Calculations on silicon carbide (P4_2/mnm, #136) (-1% [100] uniaxial strain) with r²SCAN yield a lattice constant c of 3.079 Å, a density of 3.116 g/cm³, a mean distance to the nearest neighbour of 1.856 Å, a shortest distance from C to its first shell of neighbours of 1.856 Å, a longest distance from C to its first shell of neighbours of 1.904 Å and a mean transverse strain of 0.203 %. In experiments on unstrained SiC (moissanite (hexagonal), P63mc), the density is 3.2 g/cm³.
Calculations on YbCo2 (Fd-3m) (+3% biaxial strain in the (001) plane, other dimensions held) with r²SCAN yield a net moment of 1.01 μB/atom.